Calculated properties

compound, space group, system, theory, remark, result
zinc-blende Ge0.5Si0.5, F-43m, erbium incorporated on the silicon sublattice, DD-RSH-CAM, this method missed its lab check, highest stable charge 1 e; lowest stable charge -1 e
"one Rh atom on free-standing pristine monolayer 1H-MoS2, at 4% biaxial tension", -, at the transition state for passing through, r²SCAN+rVV10, -, distance from the sheet's mid-plane 0.94 Å; Bader charge of Rh 0.16 e; Hirshfeld moment of Rh 0.06 μB; net spin moment 1 μB; shortest Rh-S distance 2.27 Å; shortest Rh-Mo distance 2.52 Å
"Si(100)-(2×1), with one H on each dimer atom", -, "band of the bend of SiH bonded to three Si (4 modes per cell) at the reacting site before the step Si-H* + HfCp(NMe2)3 → Si-Hf(C5H5)(NMe2)2* + HNMe2, 1.2 nm² cell", r²SCAN+rVV10, -, harmonic wavenumber of the band's lowest mode 612 cm-1; harmonic wavenumber of the band's highest mode 622 cm-1
gas-phase reaction Al(CH3CH(CH2)CH3)2Cl → Al(CH3CH(CH2)CH3)(CH3CHCH2)Cl + CH3, -, -, ωB97M-V//PBE0-D3(BJ) in PySCF, not checked against measurements, reaction enthalpy at 298 K 326.4 kJ/mol
the gas-phase reaction TiI(NMe2)3 → Ti(NMe2)3 + I, -, -, CCSD(T)//PBE0-D3(BJ), -, bond dissociation enthalpy at 298 K 357.6 kJ/mol
a 5-atom W cluster on Ir(111), -, lowest flat-lying form, r²SCAN+rVV10, -, shortest W-W distance within the cluster 2.51 Å; shortest distance to a surface Ir atom 2.49 Å; net Bader charge on the cluster 2.52 e; net Hirshfeld spin moment on the cluster 0.6 μB; adhesion energy against the free cluster frozen in this shape (positive if bound) 20.75 eV
sinoite (disilicon dinitride oxide), -, "hydrogen-vacancy pair (H_i–Vac_N), charge -1, spin 1/2, about C1 symmetry, nucleus: Si with 1 O at 1.63 Å and 3 N at 1.72 to 1.73 Å, 3.13 Å from the atom with the most spin", r²SCAN on HSE06 geometries, this charge is never the stable one, net spin on the atom (in its Voronoi cell) 0.016 electrons
perovskite superlattice with SrTiO3 and LaScO3 layered parallel to the (111) plane, -, "1 and 1 cation planes in turn, stress-free, space group Pc, pseudocubic axes a ≤ b ≤ c, single domain at 0 K and fixed strain", DFT-PBEsol, "the same calculation in r2SCAN+rVV10 missed its lab check; the cell is polar, so this may be a frozen ferroelectric's response; omits the quantum motion that keeps real SrTiO3 non-polar", "permittivity between fields of ±1 MV/cm (normal to the layers) 45.1; polarization induced by 1 MV/cm (normal to the layers, in the stiffer sense) 3.89 μC/cm²; energy density stored at 1 MV/cm (normal to the layers, in the stiffer sense) 1.93 J/cm³; polarization induced by 1 MV/cm (normal to the layers, in the softer sense) 3.92 μC/cm²; energy density stored at 1 MV/cm (normal to the layers, in the softer sense) 1.95 J/cm³"
"Si(NH2)2(OH)-N(SiH3)2 + H3O⁺ acid hydrolysis reaction in water (Si–N cleavage, silicon nitride cluster model)", -, "associative pathway, 3 additional explicit waters, etchant concentration 1 mol/L", r²SCAN-D4/SMD//B3LYP-D4, "this method missed its lab check; probably overstates the barrier, as another protonated group would leave first; ωB97M-V's Si-N barriers are far below those from measured etch rates", "Gibbs energy barrier at 25 °C (largest rise from the reactants or any minimum reached first) 61.0 kJ/mol; log10 of the Eyring rate per bond in s⁻¹ (25 °C, 1 mol/L of etchant) 2.1"
gas-phase dissociative ionization e⁻ + GaH2(NHMe) → GaH(NHMe) + H⁺ + 2 e⁻, -, -, r²SCAN-D4//ωB97X-D3(BJ), not checked against measurements, thermochemical threshold energy at 0 K 16.98 eV
amorphous InGaZnO4 with a low mass density of 4.75 g cm⁻³, -, "Ga atom (bonded to 4 O; 2.72 Å from the defect) at an O vacancy (charge 0; the missing O was bonded to 1 In, 1 Ga and 1 Zn; nearest metals In at 1.5 Å, Zn at 1.7 Å, Ga at 2.7 Å, Zn at 2.9 Å and Zn at 3.5 Å)", HSE06 on r²SCAN geometries, such values missed their lab check; a learned potential made the glass; includes a lasting rearrangement of the glass, quadrupole coupling C_Q of ⁷¹Ga 27.2 MHz
polar orthorhombic (Pca21) ZrO2 with Y on 6.25% of the cation sites and compensating vacancies on 1.56% of the O sites, -, "(111) film at 0% biaxial strain, one quasi-random Zr30Y2O63 cell, uniform polarization reversal with oxygen crossing the cation planes, through Pbcm", r²SCAN+rVV10, this method missed its lab check; real films switch at far lower fields, intrinsic coercive field from the path's steepest slope (forward) 15.9 MV/cm; intrinsic coercive field from the path's steepest slope (backward) 14.4 MV/cm
wurtzite GaN with Sb on 25% of the cation sites, -, "stress-free, one quasi-random Ga36Sb12N48 cell, single domain", DFT-HSE06, not checked against measurements, elastic constant C11 230 GPa; elastic constant C12 100 GPa; elastic constant C13 101 GPa; elastic constant C33 287 GPa; elastic constant C44 73 GPa
the reaction CH3I* → CH3* + I* on Si-terminated CoSi2(111), -, -, optB88-vdW//rev-vdW-DF2, the same calculation in rev-vdW-DF2 missed its lab check, activation barrier from the adsorbed reactant 0.70 eV; energy of the transition state relative to the gas-phase reactant 0.28 eV
isolated neutral S–Au atom pair, -, "lowest electronic state found, head-on collision, vs. center-of-mass energy", scalar-relativistic LDA, not checked against measurements, distance of closest approach (at 1 eV) 1.666 Å; distance of closest approach (at 3 eV) 1.609 Å; distance of closest approach (at 10 eV) 1.479 Å; distance of closest approach (at 30 eV) 1.295 Å; distance of closest approach (at 100 eV) 1.054 Å; distance of closest approach (at 300 eV) 0.832 Å
"amorphous mixed oxide of indium, gallium and zinc in the atomic proportions 1:1:4", -, "In atom (bonded to 6 O; 3.53 Å from the defect) at an O vacancy holding two H (charge +2; as one H on metal and a hydroxyl; the missing O was bonded to 1 In and 3 Zn; nearest metals Zn at 1.9 Å, Zn at 2.0 Å, Zn at 2.4 Å, In at 2.6 Å and Ga at 3.1 Å)", DFT-r2SCAN, "not checked against measurements; a learned potential made the glass; without the cell's charged background, about 0.2 eV higher per unit of positive charge; with the core hole its sign may differ", initial-state In 1s binding-energy shift (relative to its element's mean in the defect-free film) -0.42 eV; initial-state In 1s binding-energy shift (relative to the same atom without the defect) 0.15 eV